DFT results

rhombohedrally stacked bilayer MoSi₂N₄ (AbBcBbA–BcCaCcB), biaxial strain of -2%, stacking sequence read from the bottom up, capital letters denote anions by rev-vdW-DF2 with spin-orbit coupling (remark: not checked against measurements) => mean electrostatic potential at the upper layer's atoms minus the lower's 104.8 mV